Computed values

Crystal, System, Functional, Remark, Result
the reaction Ru(cymene)(chd)* → Ru(chd)* + cymene* on Ru(0001) precovered with 5.7 NH per nm², "1.59 nm² cell, chd: 1,3-cyclohexadiene, cymene: p-cymene", harmonic transition-state theory on rev-vdW-DF2, "this method missed its lab check on clean surfaces' barriers; the path may rise further; only an estimate, as no saddle converged; may be too fast, as any rise to the separated fragments isn't counted", log10 of the forward rate constant in s⁻¹ (200 °C) 0.4; log10 of the forward rate constant in s⁻¹ (300 °C) 2.4; log10 of the forward rate constant in s⁻¹ (400 °C) 3.8
reaction HI* → H* + I* on Ir(111) precovered with 1.9 hfac per nm², "1.61 nm² cell, hfac: hexafluoroacetylacetonate", harmonic transition-state theory on optB88-vdW//rev-vdW-DF2, the same calculation in rev-vdW-DF2 missed its lab check on clean surfaces' barriers; the saddle is mainly another motion than the bond's breaking, "log10 of the forward rate constant in s⁻¹ (200 °C) 12.0; log10 of the forward rate constant in s⁻¹ (300 °C) 12.1; log10 of the forward rate constant in s⁻¹ (400 °C) 12.2; log10 of the backward rate constant in s⁻¹ (300 °C, per site at unit coverages) 0.0"
SiCl3–H bond-breaking step SiHCl3* → SiCl3* + H* on Si-terminated CoSi2(111) with 3.4 acac nm⁻² preadsorbed, "1.49 nm² cell, acac: acetylacetonate", harmonic transition-state theory on r²SCAN+rVV10//rev-vdW-DF2, "the same calculation in rev-vdW-DF2 missed its lab check on clean surfaces' barriers; the layer rearranges into a lower form than its reference; the layer has a lower arrangement that the search missed; counts from the reactant's rearranged layer; the barrier may be too low, as DFT didn't follow the whole path; a lower path may have been missed; may be too fast, as any rise to the separated fragments isn't counted", log10 of the forward rate constant in s⁻¹ (200 °C) -11.5; log10 of the forward rate constant in s⁻¹ (300 °C) -7.3; log10 of the forward rate constant in s⁻¹ (400 °C) -4.4
the reaction Al(hfac)(CH3)2* → Al(hfac)(CH3)* + CH3* on Al/Cu-terminated η2-CuAl(001) (axes b < c < a), hfac: hexafluoroacetylacetonate, harmonic transition-state theory on RPBE//rev-vdW-DF2, -, "log10 of the forward rate constant in s⁻¹ (200 °C) 6.9; log10 of the forward rate constant in s⁻¹ (300 °C) 7.9; log10 of the forward rate constant in s⁻¹ (400 °C) 8.7; log10 of the backward rate constant in s⁻¹ (300 °C, per site at unit coverages) 0.4; log10 of the reaction probability per collision from the gas (300 °C) -6.5"
SiH2I–I bond-breaking step SiH2I2* → SiH2I* + I* on Ni-terminated δ-Ni2Si(100) (b < a < c) with 13.4 Si nm⁻² preadsorbed, 1.05 nm² cell, harmonic transition-state theory on r²SCAN+rVV10//rev-vdW-DF2, the same calculation in rev-vdW-DF2 missed its lab check on clean surfaces' barriers; the surface itself rearranges; the saddle is mainly another motion than the bond's breaking, "log10 of the forward rate constant in s⁻¹ (200 °C) 9.9; log10 of the forward rate constant in s⁻¹ (300 °C) 10.3; log10 of the forward rate constant in s⁻¹ (400 °C) 10.6; log10 of the backward rate constant in s⁻¹ (300 °C, per site at unit coverages) -7.8; log10 of the reaction probability per collision from the gas (300 °C) -1.3"
reaction RhO(EtCp)* → RhO* + (EtCp)* on Rh(100), -, harmonic transition-state theory on optB88-vdW//rev-vdW-DF2, the same calculation in rev-vdW-DF2 missed its lab check on barriers; a bond is so stretched that an adsorbate may be little more than its pieces; further bonds break past the saddle, log10 of the forward rate constant in s⁻¹ (200 °C) 6.8; log10 of the forward rate constant in s⁻¹ (300 °C) 7.7; log10 of the forward rate constant in s⁻¹ (400 °C) 8.4
H stripping from AlH3(N(CH3)3)* to AlH2(N(CH3)3)* + H* on Mo(110) precovered with 14.3 Al per nm², 1.12 nm² cell, harmonic transition-state theory on rev-vdW-DF2, "this method missed its lab check on clean surfaces' barriers; may be too fast, as any rise to the separated fragments isn't counted", log10 of the forward rate constant in s⁻¹ (200 °C) 10.0; log10 of the forward rate constant in s⁻¹ (300 °C) 10.6; log10 of the forward rate constant in s⁻¹ (400 °C) 11.0; log10 of the reaction probability per collision from the gas (300 °C) 0.0
elementary step AlH(CH3)F* → AlH(CH3)* + F* at the Al/Ru-terminated (110) surface of RuAl, -, harmonic transition-state theory on RPBE//rev-vdW-DF2, -, "log10 of the forward rate constant in s⁻¹ (200 °C) 8.1; log10 of the forward rate constant in s⁻¹ (300 °C) 9.2; log10 of the forward rate constant in s⁻¹ (400 °C) 9.9; log10 of the backward rate constant in s⁻¹ (300 °C, per site at unit coverages) 13.1; log10 of the reaction probability per collision from the gas (300 °C) 0.0"
dissociation of adsorbed SiBrCl into adsorbed SiCl and Br on Mo/Si-terminated tetragonal MoSi2(110), -, harmonic transition-state theory on optB88-vdW//rev-vdW-DF2, the same calculation in rev-vdW-DF2 missed its lab check on barriers, "log10 of the forward rate constant in s⁻¹ (200 °C) 11.8; log10 of the forward rate constant in s⁻¹ (300 °C) 12.0; log10 of the forward rate constant in s⁻¹ (400 °C) 12.0; log10 of the backward rate constant in s⁻¹ (300 °C, per site at unit coverages) 8.4"
dissociation of adsorbed CH2CHNH2 into CHCHNH2* and H* on Al-terminated Ni2Al3(10-11), -, harmonic transition-state theory on RPBE//rev-vdW-DF2, a much lower path may exist, "log10 of the forward rate constant in s⁻¹ (200 °C) -1.1; log10 of the forward rate constant in s⁻¹ (300 °C) 1.5; log10 of the forward rate constant in s⁻¹ (400 °C) 3.3; log10 of the backward rate constant in s⁻¹ (300 °C, per site at unit coverages) 3.1; log10 of the reaction probability per collision from the gas (300 °C) -3.9"
the reaction Al(CH3CH(CH2)CH3)3* → Al(CH3CH(CH2)CH3)2* + CH3CH(CH2)CH3* on Al-terminated θ-CuAl2(001) precovered with 1.6 Me-amd per nm², "1.83 nm² cell, Me-amd: N,N'-dimethylacetamidinate", harmonic transition-state theory on r²SCAN+rVV10//rev-vdW-DF2, "the same calculation in rev-vdW-DF2 missed its lab check on clean surfaces' barriers; may be too fast, as any rise to the separated fragments isn't counted", "log10 of the forward rate constant in s⁻¹ (200 °C) 10.6; log10 of the forward rate constant in s⁻¹ (300 °C) 10.8; log10 of the forward rate constant in s⁻¹ (400 °C) 11.0; log10 of the reaction probability per collision from the gas (300 °C, if the layer doesn't block it) 0.0"
reaction Hf(CH3)2Cp2* → Hf(CH3)2(Cp)* + (Cp)* on Hf/N-terminated HfN(100), -, harmonic transition-state theory on RPBE//rev-vdW-DF2, "an adsorbed state has a lower form, perhaps behind a barrier; the saddle is mainly another motion than the bond's breaking; the reactant is unbound in this method, so this means little", log10 of the forward rate constant in s⁻¹ (200 °C) -5.0; log10 of the forward rate constant in s⁻¹ (300 °C) -1.9; log10 of the forward rate constant in s⁻¹ (400 °C) 0.2
reaction AlH3(N(CH3)3)* → AlH2(N(CH3)3)* + H* on Al/Ni-terminated NiAl(110) precovered with 1.2 iPr-amd per nm², "1.64 nm² cell, iPr-amd: N,N'-diisopropylacetamidinate", harmonic transition-state theory on rev-vdW-DF2, "this method missed its lab check on clean surfaces' barriers; may be too fast, as any rise to the separated fragments isn't counted", "log10 of the forward rate constant in s⁻¹ (200 °C) 11.7; log10 of the forward rate constant in s⁻¹ (300 °C) 11.9; log10 of the forward rate constant in s⁻¹ (400 °C) 12.1; log10 of the reaction probability per collision from the gas (300 °C, if the layer doesn't block it) 0.0"
reaction NiHCl* + H* → NiCl* + H2* on the Ni(111) surface, -, harmonic transition-state theory on r²SCAN+rVV10//rev-vdW-DF2, the same calculation in rev-vdW-DF2 missed its lab check on barriers, "log10 of the forward rate constant in s⁻¹ (200 °C, per site at unit coverages) 2.1; log10 of the forward rate constant in s⁻¹ (300 °C, per site at unit coverages) 4.2; log10 of the forward rate constant in s⁻¹ (400 °C, per site at unit coverages) 5.7; log10 of the backward rate constant in s⁻¹ (300 °C, per site at unit coverages) 12.4"
reaction Zr(cyclo[CCHCHCHCH])(CH3)2(Cp)* → Zr(CH3)2(Cp)* + cyclo[CCHCHCHCH]* on Si-terminated ZrSi2(021) (axes c < a < b), -, harmonic transition-state theory on optB88-vdW//rev-vdW-DF2, "the same calculation in rev-vdW-DF2 missed its lab check on barriers; the path may rise further; only an estimate, as no saddle converged", "log10 of the forward rate constant in s⁻¹ (200 °C) -0.5; log10 of the forward rate constant in s⁻¹ (300 °C) 2.0; log10 of the forward rate constant in s⁻¹ (400 °C) 3.8; log10 of the backward rate constant in s⁻¹ (300 °C, per site at unit coverages) 0.3"
dissociation of adsorbed HCl into adsorbed Cl and H on the Si-terminated Mo3Si(110) surface precovered with 11.8 N per nm², 1.35 nm² cell, harmonic transition-state theory on RPBE//rev-vdW-DF2, "the surface itself rearranges; the layer rearranges into a lower form than its reference; an adsorbed state may be short-lived; the layer has a lower arrangement that the search missed; counts from the reactant's rearranged layer; the top may be too high, as its layer is in a higher form than the reactant's; may include a further rebuilding of the surface; the barrier may be far too high, as the top wasn't joined to the reactant; no saddle, as the path falls straight to the products", log10 of the forward rate constant in s⁻¹ (200 °C) 8.3; log10 of the forward rate constant in s⁻¹ (300 °C) 9.0; log10 of the forward rate constant in s⁻¹ (400 °C) 9.5